First-principles data

Q: What does r2SCAN+rVV10 give for adsorption structure of N₂ on bare, non-hydroxylated m-HfO₂(-111) (coverage 0.76 per nm², intact)?
A: The shortest bond from adsorbate N to surface Hf is 2.53 Å and the largest change in N-N bond length on adsorption is -0.001 Å.

Task: estimate the rev-vdW-DF2 result for SiH₃N(CH₃)₂* on Si-terminated HfSi(210) (cell axes b < c < a).
Answer: shortest bond from adsorbate N to surface Hf 2.28 Å, shortest bond from adsorbate Si to surface Hf 2.82 Å, shortest bond from adsorbate H to surface Hf 1.95 Å, C-N bond length within the adsorbate 1.48 Å, N-Si bond length within the adsorbate 1.91 Å and longest Si-H bond length within the adsorbate 1.67 Å